Relaxed structures from a DFT study of Si on C's site at the 90° Shockley partial in C (Fd-3m)

They can include metastable forms and reference structures, such as a clean host or a free molecule. Learned potentials proposed many of the starting structures, and made any amorphous part.

The defect in the dipole's cell (C575Si, charge +2), relaxed in r2SCAN:
576
Lattice="12.3639 -12.4029 0.0097 13.8274 12.4029 -0.0127 0 0 10.0687" pbc="T T T"
C 12.926 -10.567 0.016
C 14.339 -10.038 0.017
C 9.916 -8.517 0.012
C 14.276 -8.491 0.012
C 11.366 -7.991 0.012
C 15.701 -7.962 0.009
C 6.916 -6.461 0.01
C 11.34 -6.435 0.008
C 15.687 -6.434 0.007
C 12.799 -5.924 0.009
C 12.819 -4.376 0.008
C 17.146 -4.41 0.007
C 14.284 -3.872 0.007
C 18.592 -3.93 0.019
C 5.401 -3.848 0.003
C 9.896 -3.842 0.005
C 18.632 -2.402 0.03
C 22.834 -2.436 0.002
C 9.96 -2.286 0.007
C 14.354 -2.326 0.004
C 2.363 -1.815 0.015
C 11.476 -1.791 0.007
C 15.825 -1.832 -0.001
C 2.195 -0.246 0.032
C 11.629 -0.243 0.016
C 0.709 0.262 0.016
C 4.98 0.316 0.047
C 13.113 0.259 0.004
C 13.249 1.808 0.005
C 17.638 1.759 0.011
C 22.41 1.764 0.004
C 4.833 1.892 0.007
C 8.997 1.928 0.017
C 14.732 2.314 0.003
C 23.835 2.327 0.013
C 10.429 2.374 0.007
C 19.232 3.841 0.036
C 10.486 3.9 0.005
C 14.81 3.863 0.003
C 11.932 4.392 0.003
C 16.291 4.37 0.004
C 20.754 4.352 0.006
C 7.638 5.944 -0.002
C 11.956 5.926 0.003
C 16.314 5.928 0.002
C 9.082 6.429 0.012
C 13.401 6.438 0.001
C 17.784 6.449 0.004
C 9.078 7.938 0.026
C 13.384 7.983 -0.001
C 17.766 8.014 -0.003
C 10.508 8.45 0.001
C 14.823 8.505 -0.002
C 14.758 10.054 -0.003
C 11.863 10.534 -0.009
C 20.079 -1.967 0.131
C 8.776 0.445 0.173
C 19.12 2.277 0.157
C 20.416 -0.502 0.428
C 7.272 0.456 0.843
C 21.906 -0.462 1.096
C 6.945 1.943 1.139
C 7.661 -3.813 1.233
C 7.674 -2.232 1.203
C 9.262 -1.741 1.249
C 18.094 -0.32 1.233
C 15.287 0.242 1.243
C 8.326 2.472 1.249
C 5.482 4.457 1.231
C 10.76 -10.586 1.273
C 12.183 -10.053 1.275
C 12.108 -8.502 1.27
C 16.424 -8.47 1.261
C 9.148 -8.025 1.268
C 13.545 -7.982 1.27
C 9.128 -6.447 1.264
C 13.524 -6.437 1.267
C 17.841 -6.44 1.255
C 19.285 -5.96 1.266
C 6.176 -5.935 1.27
C 10.602 -5.926 1.267
C 14.97 -5.925 1.266
C 19.291 -4.46 1.278
C 10.617 -4.363 1.266
C 14.991 -4.388 1.265
C 6.169 -4.345 1.258
C 20.726 -3.983 1.318
C 12.101 -3.861 1.267
C 16.443 -3.894 1.264
C 16.503 -2.355 1.261
C 3.13 -2.319 1.274
C 12.171 -2.311 1.267
C 22.125 -1.959 1.264
C 17.953 -1.882 1.27
C 4.591 -1.761 1.282
C 13.659 -1.809 1.263
C 13.795 -0.261 1.256
C 4.436 -0.199 1.343
C 9.516 -0.19 1.311
C 24.746 0.242 1.25
C 2.892 0.292 1.304
C 10.972 0.28 1.284
C 11.1 1.831 1.269
C 15.427 1.79 1.263
C 2.713 1.856 1.269
C 21.54 2.224 1.263
C 12.561 2.327 1.266
C 16.932 2.281 1.271
C 4.102 2.402 1.259
C 17.014 3.846 1.265
C 21.491 3.82 1.258
C 12.634 3.872 1.263
C 8.346 3.958 1.258
C 9.785 4.421 1.263
C 14.097 4.379 1.262
C 18.512 4.365 1.284
C 9.801 5.933 1.268
C 14.124 5.928 1.26
C 18.525 5.938 1.27
C 11.238 6.434 1.263
C 15.583 6.444 1.26
C 11.227 7.961 1.263
C 15.565 7.998 1.258
C 12.652 8.488 1.258
C 17.02 8.53 1.258
C 12.594 10.032 1.253
C 14.007 10.565 1.255
C 13.856 12.138 1.255
C 20.725 -2.492 1.359
C 19.864 1.698 1.364
C 19.547 0.148 1.468
C 7.37 -0.159 2.316
C 22.493 0.193 2.443
C 6.206 2.468 2.436
C 12.928 -10.566 2.532
C 14.34 -10.036 2.535
C 9.904 -8.526 2.525
C 14.277 -8.492 2.528
C 11.36 -7.996 2.526
C 15.701 -7.969 2.525
C 6.916 -6.462 2.525
C 11.337 -6.44 2.525
C 15.686 -6.441 2.523
C 8.39 -5.924 2.519
C 12.797 -5.927 2.525
C 17.123 -5.939 2.518
C 12.818 -4.378 2.524
C 17.136 -4.427 2.523
C 8.395 -4.338 2.51
C 18.576 -3.964 2.528
C 14.283 -3.874 2.523
C 5.432 -3.817 2.523
C 9.89 -3.837 2.525
C 18.595 -2.478 2.538
C 22.829 -2.411 2.529
C 9.943 -2.277 2.53
C 14.352 -2.329 2.52
C 5.392 -2.218 2.514
C 2.355 -1.816 2.528
C 11.469 -1.788 2.531
C 15.815 -1.834 2.517
C 7.02 -1.699 2.45
C 15.941 -0.283 2.502
C 24.039 -0.294 2.482
C 2.19 -0.245 2.538
C 11.621 -0.242 2.546
C 17.399 0.187 2.476
C 0.714 0.263 2.523
C 13.115 0.259 2.531
C 17.639 1.74 2.541
C 13.249 1.808 2.525
C 22.334 1.76 2.498
C 4.809 1.941 2.526
C 8.965 1.877 2.517
C 14.731 2.312 2.522
C 23.8 2.319 2.508
C 10.413 2.35 2.525
C 10.477 3.89 2.522
C 14.811 3.863 2.52
C 6.202 3.965 2.473
C 20.752 4.349 2.523
C 11.927 4.385 2.521
C 16.294 4.371 2.521
C 7.632 4.451 2.51
C 11.953 5.922 2.52
C 16.317 5.933 2.518
C 7.639 5.951 2.521
C 9.084 6.43 2.533
C 13.398 6.437 2.519
C 17.791 6.459 2.521
C 9.081 7.935 2.548
C 13.383 7.982 2.516
C 17.777 8.033 2.515
C 10.504 8.461 2.527
C 14.82 8.504 2.515
C 14.754 10.053 2.513
C 11.854 10.543 2.508
C 19.979 -1.953 2.649
C 8.822 0.315 2.554
C 19.243 2.23 2.604
C 19.256 3.821 2.553
C 5.029 0.445 2.697
C 19.649 -0.463 2.941
C 6.52 0.452 3.376
C 18.142 -0.449 3.612
C 21.947 -0.319 3.738
C 6.849 1.932 3.671
C 10.739 -10.588 3.78
C 12.173 -10.055 3.786
C 12.104 -8.504 3.785
C 16.423 -8.464 3.788
C 9.156 -8.01 3.784
C 13.543 -7.984 3.786
C 9.134 -6.442 3.779
C 13.522 -6.439 3.784
C 17.843 -6.439 3.775
C 19.285 -5.951 3.788
C 6.176 -5.938 3.784
C 10.604 -5.923 3.782
C 14.967 -5.929 3.783
C 10.62 -4.363 3.781
C 14.988 -4.395 3.782
C 19.292 -4.448 3.797
C 6.169 -4.348 3.778
C 20.727 -3.962 3.82
C 12.103 -3.861 3.782
C 16.434 -3.904 3.781
C 7.657 -3.815 3.768
C 16.489 -2.378 3.779
C 3.12 -2.326 3.78
C 12.175 -2.313 3.783
C 7.667 -2.229 3.75
C 17.922 -1.932 3.769
C 22.094 -1.898 3.78
C 4.56 -1.762 3.778
C 13.662 -1.809 3.78
C 9.224 -1.742 3.808
C 13.8 -0.26 3.782
C 4.287 -0.191 3.84
C 15.284 0.242 3.769
C 24.735 0.244 3.753
C 2.843 0.286 3.807
C 10.921 0.286 3.818
C 11.089 1.831 3.788
C 15.43 1.791 3.778
C 2.709 1.86 3.786
C 12.556 2.324 3.781
C 16.946 2.288 3.777
C 21.58 2.291 3.787
C 4.103 2.418 3.786
C 8.29 2.392 3.759
C 17.018 3.847 3.778
C 21.521 3.85 3.778
C 8.329 3.921 3.768
C 12.632 3.872 3.779
C 9.775 4.403 3.779
C 14.096 4.379 3.777
C 18.517 4.355 3.789
C 5.485 4.454 3.752
C 9.795 5.923 3.785
C 14.123 5.927 3.776
C 18.527 5.935 3.779
C 11.236 6.429 3.779
C 15.581 6.443 3.775
C 11.226 7.957 3.778
C 15.563 7.997 3.773
C 12.651 8.489 3.774
C 17.016 8.527 3.772
C 12.593 10.036 3.769
C 14.008 10.567 3.77
C 13.859 12.139 3.759
C 20.717 -2.455 3.854
C 9.37 -0.195 3.857
C 20.118 1.727 3.852
C 20.496 0.175 3.986
C 6.428 -0.178 4.83
C 12.926 -10.567 5.047
C 14.339 -10.038 5.049
C 9.909 -8.521 5.043
C 14.277 -8.491 5.045
C 11.362 -7.993 5.044
C 15.702 -7.961 5.043
C 6.917 -6.459 5.043
C 11.338 -6.437 5.042
C 15.688 -6.433 5.041
C 8.392 -5.926 5.036
C 12.797 -5.925 5.042
C 17.129 -5.929 5.036
C 12.818 -4.377 5.041
C 17.146 -4.409 5.041
C 8.4 -4.347 5.026
C 14.284 -3.873 5.041
C 5.401 -3.846 5.036
C 9.895 -3.843 5.039
C 22.826 -2.422 5.034
C 5.343 -2.29 5.027
C 9.959 -2.287 5.041
C 14.354 -2.327 5.038
C 2.363 -1.814 5.049
C 11.475 -1.791 5.041
C 15.824 -1.834 5.032
C 6.798 -1.725 4.962
C 15.991 -0.289 5.001
C 24.088 -0.287 5.012
C 17.544 0.193 4.961
C 22.641 0.189 4.98
C 0.709 0.263 5.049
C 13.112 0.258 5.037
C 17.679 1.742 5.003
C 13.247 1.808 5.037
C 22.366 1.764 5.037
C 4.834 1.892 5.041
C 19.249 2.23 5.042
C 14.728 2.313 5.032
C 23.811 2.329 5.035
C 6.208 2.449 4.968
C 10.428 2.373 5.041
C 19.259 3.824 5.041
C 10.485 3.9 5.039
C 14.809 3.863 5.034
C 6.197 3.955 5.001
C 7.631 4.442 5.024
C 11.931 4.392 5.037
C 16.291 4.37 5.033
C 20.752 4.353 5.035
C 7.638 5.945 5.033
C 11.955 5.926 5.037
C 16.314 5.929 5.033
C 9.081 6.432 5.045
C 13.4 6.439 5.035
C 17.784 6.453 5.033
C 13.384 7.984 5.033
C 17.766 8.017 5.029
C 10.504 8.459 5.032
C 14.822 8.506 5.032
C 14.757 10.055 5.031
C 11.857 10.54 5.024
C 18.593 -3.926 5.053
C 18.631 -2.396 5.061
C 20.075 -1.937 5.149
C 2.195 -0.245 5.066
C 11.628 -0.244 5.051
C 4.981 0.316 5.081
C 8.997 1.928 5.052
C 9.077 7.942 5.058
C 8.775 0.445 5.208
C 20.404 -0.455 5.439
C 7.272 0.456 5.878
C 21.902 -0.448 6.125
C 7.675 -2.232 6.237
C 6.945 1.943 6.174
C 10.762 -10.585 6.296
C 12.185 -10.052 6.301
C 12.109 -8.502 6.301
C 16.424 -8.469 6.295
C 9.149 -8.023 6.301
C 13.546 -7.982 6.302
C 9.128 -6.446 6.297
C 13.524 -6.436 6.3
C 17.841 -6.439 6.289
C 19.285 -5.958 6.3
C 6.176 -5.934 6.3
C 10.602 -5.925 6.301
C 14.97 -5.925 6.3
C 19.29 -4.458 6.311
C 10.618 -4.363 6.3
C 14.991 -4.388 6.299
C 6.169 -4.344 6.292
C 20.724 -3.974 6.346
C 12.101 -3.861 6.301
C 16.443 -3.893 6.299
C 7.661 -3.813 6.267
C 16.503 -2.354 6.295
C 3.13 -2.318 6.308
C 12.171 -2.311 6.301
C 17.953 -1.882 6.303
C 22.119 -1.948 6.296
C 4.592 -1.761 6.316
C 13.66 -1.808 6.297
C 9.262 -1.741 6.283
C 13.797 -0.261 6.289
C 18.097 -0.32 6.265
C 9.516 -0.19 6.346
C 15.29 0.242 6.272
C 24.745 0.243 6.28
C 2.892 0.292 6.338
C 10.972 0.28 6.318
C 19.864 1.707 6.328
C 11.1 1.831 6.303
C 15.43 1.79 6.278
C 2.713 1.856 6.302
C 21.545 2.228 6.3
C 12.561 2.327 6.299
C 16.936 2.283 6.273
C 4.102 2.402 6.293
C 8.326 2.472 6.283
C 17.015 3.847 6.285
C 21.493 3.823 6.291
C 12.634 3.872 6.296
C 8.346 3.958 6.292
C 9.785 4.421 6.297
C 14.097 4.379 6.294
C 18.512 4.368 6.291
C 5.482 4.457 6.266
C 9.8 5.934 6.301
C 14.124 5.928 6.293
C 18.524 5.939 6.288
C 11.238 6.435 6.296
C 15.583 6.444 6.292
C 11.226 7.963 6.294
C 15.565 7.999 6.291
C 12.652 8.489 6.291
C 17.02 8.53 6.291
C 12.593 10.033 6.285
C 14.006 10.565 6.287
C 13.856 12.138 6.286
C 20.719 -2.478 6.383
C 4.436 -0.199 6.377
C 19.548 0.156 6.491
C 7.371 -0.159 7.351
C 8.395 -4.337 7.544
C 5.392 -2.219 7.548
C 7.02 -1.699 7.485
C 15.944 -0.28 7.535
C 24.044 -0.297 7.514
C 17.401 0.195 7.503
C 22.508 0.188 7.481
C 17.608 1.76 7.536
C 22.386 1.769 7.525
C 14.737 2.313 7.55
C 19.116 2.289 7.489
C 23.829 2.32 7.528
C 6.206 2.468 7.47
C 6.201 3.965 7.507
C 16.294 4.371 7.55
C 7.632 4.451 7.544
C 16.317 5.932 7.549
C 13.383 7.981 7.549
C 17.777 8.031 7.548
C 14.821 8.503 7.549
C 14.754 10.052 7.546
C 11.857 10.54 7.54
C 12.929 -10.567 7.564
C 14.34 -10.036 7.567
C 9.914 -8.52 7.555
C 14.276 -8.492 7.562
C 11.365 -7.993 7.558
C 15.701 -7.969 7.559
C 6.916 -6.461 7.558
C 11.34 -6.436 7.558
C 15.686 -6.441 7.558
C 8.392 -5.921 7.553
C 12.799 -5.925 7.559
C 17.123 -5.94 7.553
C 12.819 -4.376 7.558
C 17.135 -4.428 7.557
C 18.574 -3.967 7.563
C 14.284 -3.873 7.557
C 5.432 -3.818 7.556
C 9.891 -3.836 7.559
C 18.592 -2.482 7.571
C 22.833 -2.418 7.559
C 9.944 -2.276 7.564
C 14.354 -2.327 7.554
C 2.355 -1.817 7.562
C 11.47 -1.787 7.566
C 15.817 -1.832 7.551
C 2.19 -0.245 7.571
C 11.623 -0.242 7.58
C 0.714 0.263 7.555
C 8.822 0.316 7.588
C 13.117 0.26 7.564
C 13.253 1.808 7.556
C 4.808 1.941 7.56
C 8.966 1.877 7.551
C 10.414 2.35 7.559
C 19.226 3.845 7.553
C 10.477 3.89 7.555
C 14.812 3.863 7.55
C 11.928 4.385 7.555
C 20.754 4.352 7.551
C 11.953 5.922 7.553
C 7.638 5.952 7.554
C 9.083 6.431 7.564
C 13.399 6.436 7.552
C 17.791 6.456 7.551
C 9.08 7.936 7.578
C 10.505 8.458 7.556
C 19.978 -1.971 7.673
C 5.029 0.445 7.731
C 19.667 -0.491 7.973
C 6.52 0.451 8.41
C 18.146 -0.438 8.648
C 6.849 1.932 8.705
C 10.753 -10.59 8.815
C 12.18 -10.055 8.821
C 12.106 -8.503 8.82
C 16.422 -8.464 8.822
C 9.174 -7.986 8.818
C 13.544 -7.984 8.82
C 9.144 -6.429 8.813
C 13.523 -6.438 8.818
C 17.842 -6.44 8.809
C 19.285 -5.953 8.822
C 6.175 -5.94 8.818
C 10.609 -5.916 8.816
C 14.968 -5.928 8.817
C 19.291 -4.45 8.831
C 10.623 -4.359 8.815
C 14.988 -4.394 8.817
C 6.169 -4.35 8.812
C 12.105 -3.859 8.817
C 16.435 -3.903 8.816
C 7.657 -3.815 8.803
C 16.49 -2.374 8.814
C 3.12 -2.327 8.814
C 12.176 -2.311 8.818
C 7.667 -2.229 8.785
C 17.926 -1.928 8.805
C 22.114 -1.926 8.814
C 4.56 -1.762 8.812
C 13.663 -1.808 8.815
C 9.224 -1.742 8.842
C 21.981 -0.368 8.779
C 13.801 -0.259 8.816
C 15.285 0.244 8.803
C 24.741 0.241 8.788
C 2.842 0.285 8.841
C 11.092 1.832 8.822
C 15.43 1.794 8.812
C 2.708 1.86 8.82
C 12.56 2.325 8.815
C 16.936 2.296 8.811
C 21.739 2.339 8.805
C 4.102 2.418 8.82
C 8.291 2.392 8.793
C 8.329 3.921 8.802
C 12.634 3.872 8.813
C 17.01 3.851 8.812
C 21.555 3.875 8.809
C 9.775 4.403 8.813
C 14.098 4.378 8.811
C 18.504 4.359 8.823
C 5.485 4.453 8.787
C 9.795 5.923 8.818
C 14.124 5.927 8.81
C 18.524 5.934 8.814
C 11.237 6.427 8.812
C 15.583 6.441 8.81
C 11.227 7.954 8.811
C 15.564 7.995 8.807
C 12.652 8.487 8.808
C 17.017 8.524 8.806
C 12.595 10.033 8.803
C 14.01 10.565 8.804
C 13.861 12.137 8.794
C 20.73 -3.969 8.854
C 20.723 -2.469 8.887
C 4.287 -0.191 8.874
C 9.37 -0.195 8.891
C 10.923 0.286 8.852
Si 20.088 1.711 8.871
C 20.569 0.02 9.048
C 6.428 -0.178 9.864
C 6.798 -1.725 9.996
C 15.989 -0.286 10.038
C 17.534 0.2 10.008
C 22.656 0.175 10.018
C 6.208 2.448 10.002
C 6.197 3.955 10.036
C 8.394 -5.925 10.071
C 17.129 -5.93 10.071
C 8.4 -4.346 10.061
C 5.343 -2.291 10.061
C 24.096 -0.293 10.05
C 7.631 4.441 10.058
